According to PBEsol, a lanthanum interstitial (La<sub>i</sub>) in cubic Y<sub>2</sub>O<sub>3</sub> (lowest-energy state along the hop path) (remark: not checked against measurements) has a minimum principal component of the elastic dipole tensor, charge state +3, Fermi level at the valence band maximum (positive for expansion) of 16.1 eV, a second-largest principal value of the elastic dipole tensor P<sub>ij</sub> at q = +3 with the Fermi level at the valence band edge (positive sign for expansion) of 16.7 eV and a P<sub>max</sub>(q = +3, E<sub>F</sub> = E<sub>VBM</sub>), largest eigenvalue of the elastic dipole tensor (positive = expansion) of 16.7 eV.
At the r2SCAN level, a boron-for-carbon substitution neighboring a sulfur-for-carbon substitution (BC–SC) in 4H-SiC (space group P6<sub>3</sub>mc) (charge-state-specific ground-state geometry) (remark: not checked against measurements) shows a minimum principal component of the elastic dipole tensor, charge state +1, Fermi level at the valence band maximum (positive for expansion) of 16.7 eV, a second-largest principal value of the elastic dipole tensor P<sub>ij</sub> at q = +1 with the Fermi level at the valence band edge (positive sign for expansion) of 22.5 eV and a P<sub>max</sub>(q = +1, E<sub>F</sub> = E<sub>VBM</sub>), largest eigenvalue of the elastic dipole tensor (positive = expansion) of 22.6 eV.
At the HSE06 level, a carbon-for-oxygen substitution neighboring a chlorine-for-oxygen substitution (CO–ClO) in monoclinic ZrO<sub>2</sub> (charge-state-specific ground-state geometry) (remark: not checked against measurements) shows a minimum principal component of the elastic dipole tensor, charge state -1, Fermi level at the valence band maximum (positive for expansion) of 9.5 eV, a second-largest principal value of the elastic dipole tensor P<sub>ij</sub> at q = -1 with the Fermi level at the valence band edge (positive sign for expansion) of 22.0 eV and a P<sub>max</sub>(q = -1, E<sub>F</sub> = E<sub>VBM</sub>), largest eigenvalue of the elastic dipole tensor (positive = expansion) of 30.0 eV.
According to DD-r2SCAN, a beryllium-for-gallium substitution neighboring a lithium interstitial (Be<sub>Ga</sub>–Li<sub>i</sub>) in wurtzite GaN (charge-state-specific ground-state geometry) (remark: not checked against measurements) has an algebraically smallest eigenvalue of P<sub>ij</sub>, the elastic dipole tensor, in the 0 charge state (positive if the crystal expands) of -5.6 eV, a second-largest principal component of the elastic dipole tensor for charge state 0 (positive if the defect expands the lattice) of -3.7 eV and an elastic dipole tensor, max. principal value (q = 0, > 0 for expansion) of -1.9 eV.
According to HSE06, Ge on Al's site next to Zr on Al's site in wurtzite AlN (space group P63mc) (in its lowest form at each charge) (remark: the pair may not be bound; not checked against measurements) has a minimum principal component of the elastic dipole tensor, charge state +2, Fermi level at the valence band maximum (positive for expansion) of 6.9 eV, a second-largest principal value of the elastic dipole tensor P<sub>ij</sub> at q = +2 with the Fermi level at the valence band edge (positive sign for expansion) of 8.7 eV and a P<sub>max</sub>(q = +2, E<sub>F</sub> = E<sub>VBM</sub>), largest eigenvalue of the elastic dipole tensor (positive = expansion) of 20.0 eV.
At the HSE06 level, a silicon antisite on the hafnium site neighboring an oxygen monovacancy (SiHf–VO) in zircon-type HfSiO<sub>4</sub> (charge-state-specific ground-state geometry) (remark: not checked against measurements) shows a minimum principal component of the elastic dipole tensor, charge state +2, Fermi level at the valence band maximum (positive for expansion) of -29.7 eV, a second-largest principal value of the elastic dipole tensor P<sub>ij</sub> at q = +2 with the Fermi level at the valence band edge (positive sign for expansion) of -8.2 eV and a P<sub>max</sub>(q = +2, E<sub>F</sub> = E<sub>VBM</sub>), largest eigenvalue of the elastic dipole tensor (positive = expansion) of 0.7 eV.
At the DD-r2SCAN level, an aluminum-for-hafnium substitution neighboring a tungsten-for-hafnium substitution (AlHf–WHf) in monoclinic HfO<sub>2</sub> (space group P2<sub>1</sub>/c) (charge-state-specific ground-state geometry) (remark: the supercell may bias an open shell's anisotropy; not checked against measurements) shows a minimum principal component of the elastic dipole tensor, charge state -1, Fermi level at the valence band maximum (positive for expansion) of -20.7 eV, a second-largest principal value of the elastic dipole tensor P<sub>ij</sub> at q = -1 with the Fermi level at the valence band edge (positive sign for expansion) of -6.6 eV and a P<sub>max</sub>(q = -1, E<sub>F</sub> = E<sub>VBM</sub>), largest eigenvalue of the elastic dipole tensor (positive = expansion) of -5.3 eV.
At the PBEsol level, a beryllium-for-aluminum substitution neighboring an aluminum monovacancy (BeAl–VAl) in θ-Al<sub>2</sub>O<sub>3</sub> (lowest-energy state along the hop path) (remark: the pair may not be bound; a rival form or path lies close; not checked against measurements) shows a minimum principal component of the elastic dipole tensor, charge state -4, Fermi level at the valence band maximum (positive for expansion) of -19.2 eV, a second-largest principal value of the elastic dipole tensor P<sub>ij</sub> at q = -4 with the Fermi level at the valence band edge (positive sign for expansion) of -0.9 eV and a P<sub>max</sub>(q = -4, E<sub>F</sub> = E<sub>VBM</sub>), largest eigenvalue of the elastic dipole tensor (positive = expansion) of 6.8 eV.
At the r2SCAN level, a nitrogen-for-oxygen substitution neighboring a lithium interstitial (N<sub>O</sub>–Li<sub>i</sub>) in wurtzite ZnO (charge-state-specific ground-state geometry) (remark: not checked against measurements) shows a minimum principal component of the elastic dipole tensor, charge state +1, Fermi level at the valence band maximum (positive for expansion) of 4.2 eV, a second-largest principal value of the elastic dipole tensor P<sub>ij</sub> at q = +1 with the Fermi level at the valence band edge (positive sign for expansion) of 6.7 eV and a P<sub>max</sub>(q = +1, E<sub>F</sub> = E<sub>VBM</sub>), largest eigenvalue of the elastic dipole tensor (positive = expansion) of 7.0 eV.
At the r2SCAN level, an arsenic interstitial (As<sub>i</sub>) in zinc-blende GaP (space group F-43m) (lowest-energy state along the hop path) (remark: a rival form or path lies close; not checked against measurements) shows a minimum principal component of the elastic dipole tensor, charge state +1, Fermi level at the valence band maximum (positive for expansion) of 9.6 eV, a second-largest principal value of the elastic dipole tensor P<sub>ij</sub> at q = +1 with the Fermi level at the valence band edge (positive sign for expansion) of 12.9 eV and a P<sub>max</sub>(q = +1, E<sub>F</sub> = E<sub>VBM</sub>), largest eigenvalue of the elastic dipole tensor (positive = expansion) of 24.3 eV.
According to HSE06, a beryllium interstitial (Be<sub>i</sub>) in rhombohedral AlLaO<sub>3</sub> (space group R-3c) (lowest-energy state along the hop path) (remark: rough, as the host's stress is far from linear; a rival form or path lies close; not checked against measurements) has a minimum principal component of the elastic dipole tensor, charge state +2, Fermi level at the valence band maximum (positive for expansion) of 1.5 eV, a second-largest principal value of the elastic dipole tensor P<sub>ij</sub> at q = +2 with the Fermi level at the valence band edge (positive sign for expansion) of 8.6 eV and a P<sub>max</sub>(q = +2, E<sub>F</sub> = E<sub>VBM</sub>), largest eigenvalue of the elastic dipole tensor (positive = expansion) of 32.6 eV.
At the DD-r2SCAN level, a boron-for-silicon substitution neighboring a sodium interstitial (B<sub>Si</sub>–Na<sub>i</sub>) in quartz (SiO<sub>2</sub>) (space group P3<sub>2</sub>21) (charge-state-specific ground-state geometry) (remark: the supercell may bias an open shell's anisotropy; not checked against measurements) shows a minimum principal component of the elastic dipole tensor, charge state +1, Fermi level at the valence band maximum (positive for expansion) of -4.5 eV, a second-largest principal value of the elastic dipole tensor P<sub>ij</sub> at q = +1 with the Fermi level at the valence band edge (positive sign for expansion) of -1.5 eV and a P<sub>max</sub>(q = +1, E<sub>F</sub> = E<sub>VBM</sub>), largest eigenvalue of the elastic dipole tensor (positive = expansion) of 10.4 eV.